DFT results

At the r2SCAN level, cesium copper sulfide (CsCuS) [P6₃/mmc] shows a hole mass (harmonic mean over directions) of 0.352 m_e.
According to r²SCAN+D3(BJ), O₈Se₃Te [Pm] has a hole mass (harmonic mean over directions) of 1.831 m_e and a highest zone-centre vibration of the computed cell of 928.2 cm⁻¹.
At the PBEsol level, cesium zinc phosphide (CsZnP) [P6₃/mmc] shows a hole mass (harmonic mean over directions) of 0.191 m_e, a shear modulus (Hill average) of 26.42 GPa, a Young's modulus (Hill average) of 64.67 GPa, an elastic constant C11 of 100.8 GPa and an elastic constant C12 of 29.61 GPa.
At the r²SCAN+D3(BJ) level, ordered GaTe₀.₅Se₀.₅ [R3m] shows a hole mass (harmonic mean over directions) of 0.272 m_e.
At the AM05 level, SrGe2Br5Cl [Cm] shows a hole mass (harmonic mean over directions) of 1.694 m_e.
According to PBEsol, cesium mercury hafnium sulfide (Cs₂Hg₃Hf₂S₈) [P1̄] (remark: doubtful) has a hole mass (harmonic mean over directions) of 3.253 m_e.
According to r²SCAN+D3(BJ), ordered In₀.₅Ga₀.₅S [P3m1] has a hole mass (harmonic mean over directions) of 0.405 m_e.
According to PBEsol+D3(BJ), Sr4CdO5 [I4/mmm] (remark: doubtful) has a hole mass (harmonic mean over directions) of 0.889 m_e.